ωB97X-D3(BJ) predicts that the reactant complex of the gas-phase ligand exchange PtH(CH3)(cod) + AlH3 → PtH2(cod) + AlH2(CH3) (singlet; cod: 1,5-cyclooctadiene) has a distance between the Pt and C atoms whose bond is broken in the reaction of 2.07 Å, a Pt-C Mayer bond order (bond broken by the reaction) of 0.92, a distance between the Al and H atoms whose bond is broken in the reaction of 1.78 Å, an Al-H Mayer bond order (bond broken by the reaction) of 0.51, a Pt-H internuclear distance for the bond formed in going from reactants to products of 1.78 Å and a bond order (Mayer) of the Pt–H bond formed on going from reactants to products of 0.40.
ωB97X-D3(BJ) predicts that the transition state of the gas-phase protolysis Pt(MeCp)(CH3)(OH)2 + H2O → Pt(MeCp)(OH)3 + CH4 (singlet path) has a breaking Pt–C bond length of 2.29 Å, a Mayer bond order of the breaking Pt–C bond of 0.48, a breaking H–O bond length of 1.32 Å, a Mayer bond order of the breaking H–O bond of 0.41, a d(Pt–O) of the forming bond of 2.10 Å and a Mayer bond order of the forming Pt-O bond of 0.56.